First-principles data

Compound & Symmetry & System & Theory & Remark & Result \\
\hline
Ca$_{2}$Al$_{2}$Ge$_{2}$Te & #194 & - & r²SCAN & - & shear modulus 41 GPa; Young's modulus 100 GPa \\
GeSi$_{17}$C$_{18}$ & #6 & (010) facet & band alignment (HSE06, as a correction to r2SCAN+rVV10) & - & margin for making hydrogen at pH 7 by HSE06 0.88 eV; margin for making oxygen at pH 7 by HSE06 0.99 eV; limiting margin for splitting neutral water by HSE06 at the most stable face 0.88 eV \\
Cd4B6O13 & I-43m & - & HSE & - & volume 10 Å³ per atom \\
Sc$_{3}$V$_{7}$C$_{8}$ & #87 & - & r²SCAN & - & density 4.97 g/cm³; energy above competing phases 17 meV/atom; cohesive energy 6.52 eV/atom; states at Fermi level 0.32 per eV per atom \\
Na2PdSe2 & Cmc21 & - & DD-RSH-CAM with spin-orbit coupling & - & calculated excess of the least direct gap over the band gap by DD-RSH-CAM 0.56 eV \\
CuIn$_{4}$Nb$_{5}$O$_{20}$ & #2 & - & r²SCAN & the magnetic order is undecided & largest atomic moment 1.03 μB; magnetisation 0.07 T; lead of parallel spins over the best other order 0.0 meV per magnetic atom \\
K2Zn2ZrS5 & Cmc21 & - & HSE & - & calculated least direct gap 2.54 eV; calculated band gap with spin-orbit coupling 2.52 eV \\
Fe$_{2}$AsP$_{3}$ & #6 & - & r2SCAN+rVV10 & - & density 5.91 g/cm³; energy above competing phases 22 meV/atom; cohesive energy 4.30 eV/atom \\